K2Ce2InS6 (space group C2/m) by r2SCAN+rVV10 => average net Bader charge per K atom 0.82 e, average net Bader charge per Ce atom 1.96 e, average net Bader charge per In atom 1.45 e, average net Bader charge per S atom -1.17 e
Sr3TaN3 (space group P63/m) by r²SCAN => average net Bader charge per Sr atom 1.43 e, average net Bader charge per Ta atom 1.26 e, average net Bader charge per N atom -1.85 e
Ir4Zn2SnGe (space group P4/mmm) by r²SCAN => average net Bader charge per Ir atom -0.77 e, average net Bader charge per Zn atom 0.65 e, average net Bader charge per Sn atom 1.04 e, average net Bader charge per Ge atom 0.73 e
huntite-type samarium ferroborate by r2SCAN+U => average net Bader charge per Sm atom 2.30 e, average net Bader charge per Fe atom 2.02 e, average net Bader charge per B atom 2.42 e, average net Bader charge per O atom -1.50 e
RhF4 (space group Cmmm) by r2SCAN+rVV10 => average net Bader charge per Rh atom 1.98 e, average net Bader charge per F atom -0.50 e
Ba5Ag2N2 (space group C2/m) by r2SCAN+rVV10 => average net Bader charge per Ba atom 1.12 e, average net Bader charge per Ag atom -0.99 e, average net Bader charge per N atom -1.81 e
cobalt(III) sulfide (Co2S3) (space group R-3c) by r²SCAN => average net Bader charge per Co atom 0.79 e, average net Bader charge per S atom -0.53 e
Ba3Pt8Ag (space group R3m) by r²SCAN => average net Bader charge per Ba atom 1.26 e, average net Bader charge per Pt atom -0.50 e, average net Bader charge per Ag atom 0.25 e
K2YPaS4 (space group P2/m) by r2SCAN+rVV10 => average net Bader charge per K atom 0.79 e, average net Bader charge per Y atom 1.98 e, average net Bader charge per Pa atom 2.03 e, average net Bader charge per S atom -1.40 e
CdGaAlS4 (space group I-4) by r²SCAN => average net Bader charge per Cd atom 0.96 e, average net Bader charge per Ga atom 1.34 e, average net Bader charge per Al atom 2.34 e, average net Bader charge per S atom -1.16 e
PuSbO5 (space group C2/c) by r2SCAN+U => average net Bader charge per Pu atom 2.69 e, average net Bader charge per Sb atom 3.14 e, average net Bader charge per O atom -1.17 e
CaLaPdGa (space group F-43m) by r²SCAN => average net Bader charge per Ca atom 1.33 e, average net Bader charge per La atom 1.31 e, average net Bader charge per Pd atom -1.46 e, average net Bader charge per Ga atom -1.19 e
Sc6AuGa3 (space group P21/m) by r²SCAN => average net Bader charge per Sc atom 1.37 e, average net Bader charge per Au atom -2.70 e, average net Bader charge per Ga atom -1.85 e
Ir5Al6 (space group Immm) by r²SCAN => average net Bader charge per Ir atom -2.64 e, average net Bader charge per Al atom 2.20 e
Ca3Au2Zn9 (space group Immm) by r²SCAN => average net Bader charge per Ca atom 1.38 e, average net Bader charge per Au atom -1.06 e, average net Bader charge per Zn atom -0.22 e
CaSc2Ga4 (space group Immm) by r²SCAN => average net Bader charge per Ca atom 1.37 e, average net Bader charge per Sc atom 1.50 e, average net Bader charge per Ga atom -1.09 e
PtCu2Au (space group P4/mmm) by r²SCAN => average net Bader charge per Pt atom -0.45 e, average net Bader charge per Cu atom 0.38 e, average net Bader charge per Au atom -0.31 e
HoNiAl (space group P-62m) by r²SCAN => average net Bader charge per Ho atom 1.42 e, average net Bader charge per Ni atom -2.01 e, average net Bader charge per Al atom 0.59 e
HfFeSi2 (space group Pnma) by r²SCAN => average net Bader charge per Hf atom 1.58 e, average net Bader charge per Fe atom -0.68 e, average net Bader charge per Si atom -0.45 e
CaNi6As4 (space group P-6m2) by r²SCAN => average net Bader charge per Ca atom 1.34 e, average net Bader charge per Ni atom 0.09 e, average net Bader charge per As atom -0.47 e
NaNi2AtO6 (space group R3) by r2SCAN+U => average net Bader charge per Na atom 0.88 e, average net Bader charge per Ni atom 1.36 e, average net Bader charge per At atom 3.19 e, average net Bader charge per O atom -1.13 e
Ba8Pd3Au2 (space group Cmmm) by r²SCAN => average net Bader charge per Ba atom 1.03 e, average net Bader charge per Pd atom -1.60 e, average net Bader charge per Au atom -1.74 e
CaScAu2Si2 (space group P-6m2) by r²SCAN => average net Bader charge per Ca atom 1.44 e, average net Bader charge per Sc atom 1.59 e, average net Bader charge per Au atom -1.39 e, average net Bader charge per Si atom -0.12 e
Ba2Rh12Si7 (space group P-6) by r²SCAN => average net Bader charge per Ba atom 1.19 e, average net Bader charge per Rh atom -0.65 e, average net Bader charge per Si atom 0.78 e